Calculations on In on Ga's site next to interstitial O in β-Ga2O3 [C2/m] (charge -1, spin 1/2, on the Ga site with 6 O at a mean 2.00 Å, about C1 symmetry, nucleus: Ga with 5 O at 1.85 to 2.10 Å, 2.1 Å from the atom with the most spin, mean of 2 alike) with HSE (remark: this charge is never the stable one; the isotropic part lacks core polarization) yield a gallium-69 contact hyperfine constant of -78.1 MHz and a b(⁶⁹Ga) (axial hf term, A∥ = a + 2b) of -1.62 MHz.
Calculations on Fe on Ga's site next to Zn on Ga's site in wurtzite GaN [P63mc] (charge -1, spin 5/2, about Cs symmetry, nucleus: Ga with 4 N at 1.94 to 1.95 Å, 3.19 Å from the atom with the most spin) with HSE (remark: the isotropic part lacks core polarization) yield a gallium-69 contact hyperfine constant of 6.06 MHz and a b(⁶⁹Ga) (axial hf term, A∥ = a + 2b) of 0.89 MHz.